1. (PO2I2)(P2I5) (P1): optB86b-vdW atomic volume 37.1 Å³ per atom
2. Cu2AlBSe4 (Pc): DFT-r2SCAN atomic volume 19.2 Å³ per atom
3. U2B2N (R-3m): DFT-r2SCAN atomic volume 12.3 Å³ per atom
4. RbRuO3 (R-3): r2SCAN+rVV10 atomic volume 15.4 Å³ per atom